Simulation summary

bare Ni(111), ordered monolayer of the carboxylic acid C11H5F17O2 (R-COOH → RCOO* + ½ H2, R = 1H,1H,2H,2H-perfluorodecyl), 3.21 molecules per nm², 1 per cell; rev-vdW-DF2 (remark: not checked against measurements; uncertain by about 0.2 μB); spin moment change Δms of the FM slab on coating 0.1 μB per molecule